DFT (PBEsol) predicts that ScMgZrNb₂Al₅ (No. 166) has a formation enthalpy of -0.34 eV atom⁻¹.

the study of a defect (r2SCAN+rVV10, along one configuration coordinate) gives the point defect Te(I) in Li₂AgI₃ (No. 36) an acceptor emission bandwidth at RT of 0.35 eV and a HR factor of the defect of 16.7.